First-principles data

According to rev-vdW-DF2, the surface reaction Ir(acac)(CO)2* -> Ir(CO)2* + acac* on the (111) surface of Ir precovered with 5.0 C2H5 per nm² (1.61 nm² cell, acac: acetylacetonate) (remark: DFT didn't follow the whole path) has a Ir-O distance in the transition state (breaking bond) of 2.67 Å, a magnitude of the transition state's imaginary frequency (rigid slab) of 44 cm-1, a net Bader charge on the adsorbate in the transition state of -0.54 e and a zero-point correction to the forward barrier of -0.02 eV.